First-principles data

According to r²SCAN, tin-119 Mössbauer spectra of Ir-Pd-Cu-Sn compound IrPdCuSn [F-43m, No. 216] has a Sn isomer shift δ (vs. CaSnO3 or SnO2) of 1.21 mm/s and a tin quadrupole splitting Δ of 0.00 mm/s.